compound, symmetry, method, calculated lowest direct bandgap [eV], calculated E_gap with SO coupling [eV]
rhombohedral ordered Hg0.2Zn0.8Te, R3m, HSE06, 1.35, 1.03